compound	symmetry	theory	remark	result	observed
MnP-type palladium monosilicide	Pnma	r2SCAN + SOC	not checked against measurements	electron-phonon coupling constant λ 0.368; transport electron-phonon coupling constant λ_tr (along a) 0.423; transport electron-phonon coupling constant λ_tr (along b) 0.445; transport electron-phonon coupling constant λ_tr (along c) 0.363; logarithmic average phonon energy ω_log 16.9 meV	-
strontium copper silicide SrCu2Si2	I4/mmm	PBEsol	not checked against measurements	electron-phonon coupling constant λ 0.279; transport electron-phonon coupling constant λ_tr (along a) 0.297; transport electron-phonon coupling constant λ_tr (along c) 0.285; logarithmic average phonon energy ω_log 20.1 meV	-
B2 ScAl	-	RPBE	not checked against measurements	electron-phonon coupling constant λ 0.183; transport electron-phonon coupling constant λ_tr 0.213; logarithmic average phonon energy ω_log 17.0 meV	-
face-centered cubic iridium	-	RPBE	not checked against measurements	electron-phonon coupling constant λ 0.424; transport electron-phonon coupling constant λ_tr 0.477; logarithmic average phonon energy ω_log 17.0 meV	electron–phonon coupling constant 0.33 (by McMillan's formula, from Tc and Debye temperature, assuming mu* = 0.13)